Calculated properties

| Formula | Symmetry | Method | Magnetic moment per atom [μB per atom] |
|---|---|---|---|
| CsVN2 | Immm | r2SCAN | 0.0 |
| B2 Ga1 Lu1 O6 | R-3, No. 148 | r²SCANh | 0.0 |
| PdPt2P6 | Pnnm | r²SCAN+rVV10 | 0.0 |
| KBa4Be4V2O6(BO3)4ICl2 | P42nm | PBEsol | 0.0 |
| Ca2 Mg1 Pd3 | R-3m, No. 166 | r2SCAN | 0.0 |
| Co1 Cr1 Ga2 | P21/c, No. 14 | r2SCAN | 0.0 |
| Ir1 Sn1 | P6/mmm, No. 191 | r2SCAN | 0.0 |
| O2 Pb1 Pd1 | Pccm, No. 49 | r²SCAN+rVV10 | 0.0 |
| Br1 I1 Na4 Pb2 Sb2 | R3m, No. 160 | HSE06+D3 | 0.0 |
| Co1 O24 Sc3 W4 Y4 | Cc, No. 9 | r²SCAN+rVV10 | 0.0 |
| Ag8 In4 La1 | I4/mcm, No. 140 | r2SCAN | 0.0 |
| Ge2 N2 O1 | Imm2, No. 44 | HSE06 | 0.0 |
| Cu2 Si2 Th1 | I4/mmm, No. 139 | r2SCAN | 0.0 |
| P1 Th1 | Fm-3m, No. 225 | r2SCAN | 0.0 |
| Al8 As1 Ca12 Sb15 | Pm, No. 6 | r2SCAN | 0.0 |
| Ag1 Al1 Be3 Te5 | P1, No. 1 | r²SCAN+rVV10 | 0.0 |